First-principles data

crystal	space group	method	remark	result
SnV2O5	P63/mmc	r2SCAN+U+rVV10	the magnetic order is undecided	maximum local moment m_max 1.59 μ_B; net magnetization 0.52 T; magnitude of the spin polarization at the Fermi level 75 %; energy of the lowest non-ferromagnetic order relative to the ferromagnetic state 0.0 meV per magnetic atom
B4Fe7Mn	Amm2	r²SCAN	-	net magnetization 1.6 Bohr magnetons per atom